Computed values

orthorhombic PdCoFe (space group Pmm2) by SevenNet-l3i5 (machine-learned potential) (remark: doubtful: it relaxed to a cell whose proportions differ from the given one's by over 8%) → formation energy -0.02 eV per atom
monoclinic Mo₃Ta₂HfC₆ (space group Pm) by PBEsol → formation energy -0.37 eV per atom
1T-TaTe2 (space group P-3m1) by PBE+D3(BJ) → formation energy -0.31 eV per atom
orthorhombic NbTaSe₅ (space group Amm2) by PBE → formation energy -0.39 eV per atom
GaB3N3P (space group P3m1) by SevenNet-l3i5 (machine-learned potential) (remark: doubtful: it includes the strain energy of another functional's geometry) → formation energy 0.09 eV per atom
CuSe (space group Cmcm) by PBEsol+D3(BJ) (remark: doubtful: it includes the strain energy of another functional's geometry) → formation energy -0.03 eV per atom [expt.: formation enthalpy = -0.1907 eV/atom (β, 298 K)]
As₂Te₃, two-dimensional (2D) nanosheet by r²SCAN (remark: doubtful: it includes the strain energy of another functional's geometry) → formation energy 0.03 eV per atom
hexagonal NiTe by PET-OMat-S (machine-learned potential) → formation energy -0.19 eV per atom [expt.: formation enthalpy = -8.52 kcal/mol (NiAs type, 298 K)]
trigonal NiPt₂Rh (space group P3m1) by PBEsol → formation energy 0.05 eV per atom
monoclinic Fe₂BSb (space group P2₁) by MACE-MPA-0 (machine-learned potential) → formation energy 0.17 eV per atom
monoclinic In₂Ag₂SeTe₃ (space group Pm), Pm configuration, 58% heteroatomic pairs by PET-MAD-S 1.6 (machine-learned potential) → formation energy -0.38 eV per atom
tetragonal MgCaS₂ (space group P4/mmm) by PET-MAD-S 1.6 (machine-learned potential) → formation energy -2.02 eV per atom
monoclinic ordered HfSi₀.₇₅Ge₀.₂₅ (space group P2/m) by PBEsol → formation energy -0.53 eV per atom
monoclinic Ni₂Pt₂GeSi₃ (space group Pm) by PBE → formation energy -0.52 eV per atom
orthorhombic NbWO₄ (space group Cmmm) by PBEsol → formation energy -2.29 eV per atom
tetragonal NbScCa₂O₆ (space group P4/mmm) by SevenNet-0+D3(BJ) (machine-learned potential) → formation energy -3.05 eV per atom
monoclinic Ni₂CoNdB₄ (space group Pm) by SevenNet-l3i5 (machine-learned potential) → formation energy -0.26 eV per atom
rhombohedral GeSc₂Te₄ (space group R3m) by rev-vdW-DF2 → formation energy -0.87 eV per atom
Cd4Pb2S5Te (space group P3m1) by PET-MAD-S 1.6+D3(BJ) (machine-learned potential) → formation energy -0.65 eV per atom
orthorhombic Ti₂ZrHfO₈ (space group C222) by r²SCAN → formation energy -3.57 eV per atom
V2Pb2O6F (space group P1) by PBE+U → formation energy -2.15 eV per atom
Cs2K3AgO2Te (space group P-4m2) by r²SCAN → formation energy -1.12 eV per atom
trigonal BiCuNF (space group P3m1) by WC → formation energy -0.25 eV per atom
Li3TlCr2F12 (space group P-3) by PBE+U → formation energy -2.90 eV per atom